Y4RuCu3 [P4/mmm] by PET-OMat-S (machine-learned potential) → min. optical phonon freq. at Γ (imag. as negative) 53.13 1/cm
orthorhombic NbWSi [Fmmm] by GGA-PBEsol → min. optical phonon freq. at Γ (imag. as negative) 103.4 1/cm, electron-phonon coupling constant λ 0.689, electron MFP at 300 K 2.922 nm
tetragonal VRhZn [P4/nmm] by GGA-PBEsol → min. optical phonon freq. at Γ (imag. as negative) 102.1 1/cm
monoclinic Cd2Sn2AsP2Sb [C2] by r²SCAN → min. optical phonon freq. at Γ (imag. as negative) 47.99 1/cm